Computed values

We ran rev-vdW-DF2 on an atomically thin sheet of WSTe (P-3m1, trigonal) (2 layers) and found that its cleavage energy is 0.4 J/m2.